{"compound": "ordered IrGa₀.₂Al₀.₈", "space_group": "No. 123", "system": "sheared by +1.5% between the [110] and [001] axes", "method": "CHGNet 0.3.0 (machine-learned potential)", "elastic strain energy [meV atom⁻¹]": 0.711, "stress in shear [GPa]": 1.054}
{"compound": "NiAl₄ intermetallic", "space_group": "No. 87", "system": "(001)-plane biaxial strain: -2.4%", "method": "PET-OMat-S (machine-learned potential)", "elastic strain energy [meV atom⁻¹]": 8.605, "half-trace of the in-plane stress tensor (compression negative) [GPa]": -4.137}
{"compound": "CaZnSiGeN4", "space_group": "I-4", "system": "+2% biaxial strain in the (001) plane", "method": "PBEsol", "elastic strain energy [meV atom⁻¹]": 3.108, "half-trace of the in-plane stress tensor (compression negative) [GPa]": 2.104}
{"compound": "Cd₄S₂SeTe", "space_group": "No. 156", "system": "uniaxial strain ε = -1% along [0001]", "method": "MACE-MPA-0 (machine-learned potential)", "elastic strain energy [meV atom⁻¹]": 0.494, "applied uniaxial stress (σ > 0 for tension) [GPa]": -0.527}
{"compound": "lanthanum platinum germanide (LaPtGe₂)", "space_group": "No. 63", "system": "uniaxial strain ε = +2.4% along [010]", "method": "SevenNet-l3i5 (machine-learned potential)", "elastic strain energy [meV atom⁻¹]": 2.676, "applied uniaxial stress (σ > 0 for tension) [GPa]": 1.648}
{"compound": "ZrNbCN", "space_group": "No. 51", "system": "(001)-plane biaxial strain: +0.5%", "method": "SevenNet-0 (machine-learned potential)", "elastic strain energy [meV atom⁻¹]": 0.802, "half-trace of the in-plane stress tensor (compression negative) [GPa]": 2.164}
{"compound": "cadmium mercury zinc telluride (Cd₂HgZnTe₄)", "space_group": "No. 8", "system": "sheared by +1.5% between the [001] and [010] axes", "method": "Stillinger-Weber (force field)", "elastic strain energy [meV atom⁻¹]": 0.441, "stress in shear [GPa]": 0.292}
{"compound": "uranium manganese germanide (UMn₂Ge₂)", "space_group": "No. 139", "system": "(001)-plane biaxial strain: +2.4%", "method": "r2SCAN", "remark": "doubtful", "elastic strain energy [meV atom⁻¹]": 9.748, "half-trace of the in-plane stress tensor (compression negative) [GPa]": 3.418}